Calculated properties

At the HSE06 on r2SCAN geometries level, an O atom (bonded to 2 In and 1 Ga; 2.98 Å from the defect) at interstitial H (charge -1; as H on metal; nearest metals In at 1.9 Å, In at 2.3 Å, Ga at 3.0 Å, Ga at 3.1 Å and In at 3.2 Å) in amorphous ternary oxide containing indium and gallium in a mole ratio of 2 to 1 (remark: such values missed their lab check; a learned potential made the glass; usually not the lowest form at this charge; the sign means little, as η is near 1) shows a NQCC C_Q for ¹⁷O of 5.44 MHz.

At the RPBE//rev-vdW-DF2 level, the reaction Co(Me-amd)2(g) → Co(s) + 7/2 C(s) + 2 N2(g) + 9/2 CH4(g) (Me-amd: N,N'-dimethylacetamidinate) (remark: this method missed its lab check, putting depositions too far uphill) shows an electronic energy of reaction of -4.54 eV, a reaction free energy at 200 °C with each gas at 1 bar of -8.22 eV, a reaction free energy at 300 °C with each gas at 1 bar of -8.89 eV and a reaction free energy at 400 °C with each gas at 1 bar of -9.55 eV.

At the HSE06 level, the Cu_Ge defect in rutile germanium(IV) oxide (M_tot = 3 μ_B at q = 0, M_tot = 2 μ_B at q = -1) shows a (0/−1) level relative to the valence band maximum of 0.35 eV and a (0/−1) level's depth below the conduction band minimum of 3.42 eV.

According to r²SCAN, an O atom (bonded to 3 Ga; 3.93 Å from the defect) at interstitial H (charge -1; as a hydroxyl; nearest metals Ga at 2.3 Å, Ga at 2.3 Å, Ga at 2.4 Å, Ga at 2.5 Å and Ga at 2.9 Å) in amorphous Ga₂O₃ (remark: such values missed their lab check; a learned potential made the glass; metals trap two of the electrons; includes a lasting rearrangement of the glass) has a NQCC C_Q for ¹⁷O of 5.71 MHz and an electric-field-gradient (EFG) asymmetry η of 0.43.

At the RPBE//r2SCAN+rVV10 level, the reaction N-H* + ZrCp(NMe2)3 → N-Zr(NMe2)3* + CpH (first ligand exchange) on (0001)-oriented beta-Si₃N₄ with surface concentrations of 6.0 NH₂/nm2 and 6.0 NH/nm2 (cell area 1.50 nm²) (remark: not checked against measurements) shows a pre-reaction adsorption energy (negative = energetically favorable) of 0.45 eV, a ΔE_rxn (separated reactants → separated products) of 1.25 eV, a net energy change from isolated reactants to isolated products at the most favorable site examined of 1.19 eV, a reaction energy ΔE_r before product desorption, referenced to the separated reactants of 1.98 eV and a desorption energy of the gas-phase product of -0.73 eV.

According to PBEsol on r2SCAN+rVV10 geometries, (0001)-oriented wurtzite Al₀.₆₇Sc₀.₃₃N between short-circuited titanium-terminated TiN(111) electrodes (8 cation planes thick, ordered alloy with zigzag chains of the rarer cation, rock-salt TiN strained to fit the film, abrupt single-domain model, polarized from bottom to top, with one added H atom in the top electrode, one per 55 Å², neutral cell) (remark: not checked against measurements; the electrode is strained by up to 5.6%) has a hydrogen insertion energy referenced to H₂ at 0 K, uncorrected of 2.54 eV.

According to HSE06, the Y_Hf–Ta_Hf pair in monoclinic hafnium(IV) oxide (charge -1, spin 1/2, about C1 symmetry, nucleus: Y with 7 O at 2.17 to 2.36 Å, part of the defect, 3.31 Å from the atom with the most spin) has a site spin magnetisation (Voronoi-cell integration) of 0.000 electrons.

According to r²SCAN, a Zn atom (bonded to 4 O; 3.03 Å from the defect) (the higher in shift of 2 such) at an O vacancy (charge 0; the missing O was bonded to 4 Zn; nearest metals Zn at 1.2 Å, Zn at 1.5 Å, Zn at 2.6 Å, Zn at 3.0 Å and Zn at 3.0 Å) in amorphous ternary oxide containing indium and zinc in a mole ratio of 1 to 3 (remark: not checked against measurements; a learned potential made the glass; it may ionize in a larger cell; includes a lasting rearrangement of the glass; with the core hole its sign may differ) has an initial-state Zn 1s binding energy relative to the average for zinc in the defect-free film of 0.01 eV and an initial-state Zn 1s core-level shift (CLS) from the same atom's binding energy in the pristine structure of 0.32 eV.